First-principles data

## amorphous gallium zinc oxide with an atomic Ga:Zn ratio of 2:1, Ga atom (bonded to 4 O; to 5 O without the defect; 3.34 Å from the defect) at interstitial H (charge +1; as a hydroxyl; nearest metals Ga at 2.4 Å, Zn at 2.4 Å, Ga at 2.6 Å, Ga at 3.1 Å and Ga at 3.3 Å)
LAK on r2SCAN geometries results
remark: such values missed their lab check; a learned potential made the glass; the sign means little, as η is near 1
quadrupole interaction constant C_Q of the ⁷¹Ga nucleus: -6.5 MHz

## In-Ga-Zn oxide (amorphous, 1:4:1 metal atomic ratio), Ga atom (bonded to 5 O; to 4 O without the defect; 3.80 Å from the defect) at interstitial H (charge -1; as H on metal; nearest metals Zn at 1.8 Å, In at 1.9 Å, Ga at 2.9 Å, Zn at 2.9 Å and In at 3.1 Å)
DFT-r2SCAN results
remark: such values missed their lab check; a learned potential made the glass; usually not the lowest form at this charge
quadrupole interaction constant C_Q of the ⁷¹Ga nucleus: 21.4 MHz
asymmetry ηQ of the quadrupole coupling tensor: 0.65

## amorphous indium gallium oxide with an atomic In:Ga ratio of 1:5, Ga atom (bonded to 5 O; 3.82 Å from the defect) at interstitial H (charge -1; as H on metal; nearest metals Ga at 1.5 Å, Ga at 2.3 Å, Ga at 2.9 Å, Ga at 3.3 Å and In at 3.4 Å)
HSE06 on r2SCAN geometries results
remark: such values missed their lab check; a learned potential made the glass; usually not the lowest form at this charge
quadrupole interaction constant C_Q of the ⁷¹Ga nucleus: -16.6 MHz

## In-Ga-Zn oxide (amorphous, 2:3:1 metal atomic ratio), Ga atom (neighbours O at 1.84, 1.88 and 1.88 Å; H at 1.54 Å; nearest metal Ga at 2.96 Å; 1.54 Å from the defect) at an O vacancy holding one H (charge -1; as H on metal; the missing O was bonded to 1 In and 2 Ga; nearest metals Ga at 1.7 Å, In at 1.8 Å, Ga at 2.1 Å, Ga at 3.0 Å and Ga at 3.5 Å)
DFT-r2SCAN results
remark: such values missed their lab check; a learned potential made the glass; the structure isn't a minimum in HSE06; metals trap two of the electrons, and in HSE06 such forms are almost never as stable as charge +1; includes a lasting rearrangement of the glass
quadrupole interaction constant C_Q of the ⁷¹Ga nucleus: 24.5 MHz
asymmetry ηQ of the quadrupole coupling tensor: 0.69

## amorphous gallium zinc oxide with an atomic Ga:Zn ratio of 5:1, Ga atom (bonded to 4 O; to 5 O without the defect; 2.42 Å from the defect) at an O vacancy (charge +2; the missing O was bonded to 3 Ga and 1 Zn; nearest metals Zn at 2.3 Å, Ga at 2.4 Å, Ga at 2.5 Å, Ga at 2.6 Å and Ga at 3.2 Å)
DFT-r2SCAN results
remark: such values missed their lab check; a learned potential made the glass; includes a lasting rearrangement of the glass
quadrupole interaction constant C_Q of the ⁷¹Ga nucleus: 25.3 MHz
asymmetry ηQ of the quadrupole coupling tensor: 0.14

## Ga₂O₃ in the amorphous phase, Ga atom (bonded to 5 O at 1.87 to 2.02 Å), defect-free, quenched sample 7
HSE06 on r2SCAN geometries results
remark: such values missed their lab check; a learned potential made the glass
quadrupole interaction constant C_Q of the ⁷¹Ga nucleus: -11.6 MHz

## amorphous indium gallium oxide with an atomic In:Ga ratio of 1:2, Ga atom (bonded to 5 O; 3.06 Å from the defect) at interstitial H (charge -1; as a hydroxyl; nearest metals Ga at 2.4 Å, Ga at 2.4 Å, Ga at 2.5 Å, In at 2.6 Å and Ga at 3.1 Å)
DFT-r2SCAN results
remark: such values missed their lab check; a learned potential made the glass; metals trap two of the electrons, and in HSE06 such forms are almost never as stable as charge +1; includes a lasting rearrangement of the glass
quadrupole interaction constant C_Q of the ⁷¹Ga nucleus: 8.0 MHz
asymmetry ηQ of the quadrupole coupling tensor: 0.83

## amorphous In-Ga oxide (In:Ga = 1:1), Ga atom (bonded to 5 O at 1.83 to 2.10 Å), defect-free, quenched sample 6
HSE06 on r2SCAN geometries results
remark: such values missed their lab check; a learned potential made the glass; the sign means little, as η is near 1
quadrupole interaction constant C_Q of the ⁷¹Ga nucleus: -24.0 MHz